compound & space group & case & functional & remark & result \\
\hline
NbRh & Pmma & (110) surface, 3.7 Å film & HSE & - & electronic DOS in a window of about ±0.2 eV centered on the Fermi energy 0.496 states/eV per atom \\
intermetallic Mg$_2$YPd & Cmcm & - & HSE & - & electronic DOS in a window of about ±0.2 eV centered on the Fermi energy 0.458 states/eV per atom \\
intermetallic Fe$_2$Pd$_8$Au & - & (001)-oriented slab, slab thickness of about 12 Å, indexed in the ordered cell, Pd atoms nearest the surface replaced with Ni & HSE & doubtful: the cells may be in different spin or electronic states, so their differences needn't come from the stated change & electronic DOS in a window of about ±0.2 eV centered on the Fermi energy 0.315 states/eV per atom; spin polarisation in the vicinity of the Fermi level -38.58 %; maximum site-projected spin moment 3.814 Bohr magnetons \\
RuRh3 & - & (100) film, about 8 Å thick, with Fe for the outermost Ru & AM05 & - & electronic DOS in a window of about ±0.2 eV centered on the Fermi energy 1.368 states/eV per atom; spin polarisation in the vicinity of the Fermi level -1.98 %; maximum site-projected spin moment 3.139 Bohr magnetons \\
intermetallic Fe$_3$Ga$_2$ & - & (10$\bar{1}$1)-oriented slab, ~8 Å thick, outermost Fe replaced by Ru & GGA-PBEsol & - & electronic DOS in a window of about ±0.2 eV centered on the Fermi energy 0.915 states/eV per atom; spin polarisation in the vicinity of the Fermi level -26.33 %; maximum site-projected spin moment 1.966 Bohr magnetons \\
MgLaRhGe2 & I-4m2 & (100) surface, 8.3 Å film & r2SCAN+SOC & - & electronic DOS in a window of about ±0.2 eV centered on the Fermi energy 0.535 states/eV per atom \\
CaRh2GaSi & I4mm & - & r2SCAN+D3(BJ) & - & electronic DOS in a window of about ±0.2 eV centered on the Fermi energy 0.390 states/eV per atom \\
intermetallic IrRh$_2$CoAl$_4$ (10$\bar{1}$0) & R$\bar{3}$m & 3.6 Å thick film & HSE & - & electronic DOS in a window of about ±0.2 eV centered on the Fermi energy 0.275 states/eV per atom; spin polarisation in the vicinity of the Fermi level -4.34 %; maximum site-projected spin moment 1.981 Bohr magnetons \\
intermetallic BaCaAu$_2$ (110) & P4/mmm & 10.6 Å thick film & SOGGA & doubtful & electronic DOS in a window of about ±0.2 eV centered on the Fermi energy 0.666 states/eV per atom \\
Zr$_2$SeTe$_3$ & P$\bar{3}$m1 & atomically thin sheet, layer count 2 & r2SCAN+D3(BJ) & - & electronic DOS in a window of about ±0.2 eV centered on the Fermi energy 0.141 states/eV per atom \\
intermetallic Sc$_4$HfRu & P4/mmm & - & r2SCAN+SOC & - & electronic DOS in a window of about ±0.2 eV centered on the Fermi energy 0.909 states/eV per atom \\
intermetallic Fe$_2$Ir$_3$ (10$\bar{1}$1) & R$\bar{3}$m & 4.6 Å thick film & GGA-PBEsol & - & electronic DOS in a window of about ±0.2 eV centered on the Fermi energy 1.354 states/eV per atom; spin polarisation in the vicinity of the Fermi level -11.84 %; maximum site-projected spin moment 2.665 Bohr magnetons \\
intermetallic MoNi$_3$ (10$\bar{1}$0) & P6$_3$/mmc & 8.7 Å thick film & GGA-PBEsol & - & electronic DOS in a window of about ±0.2 eV centered on the Fermi energy 0.910 states/eV per atom \\
YScAs (yttrium scandium arsenide) & P4/nmm & (100) facet, 10.2 Å thick film & GGA-PBEsol & - & electronic DOS in a window of about ±0.2 eV centered on the Fermi energy 1.050 states/eV per atom \\
intermetallic MnCoGa (110) & I4mm & 6.3 Å thick film & HSE & - & electronic DOS in a window of about ±0.2 eV centered on the Fermi energy 0.188 states/eV per atom; spin polarisation in the vicinity of the Fermi level 22.37 %; maximum site-projected spin moment 3.965 Bohr magnetons \\
intermetallic Ti$_2$Pt$_3$Zn$_2$ (10$\bar{1}$1) & R$\bar{3}$m & 11.2 Å thick film & OFR2 & - & electronic DOS in a window of about ±0.2 eV centered on the Fermi energy 0.564 states/eV per atom \\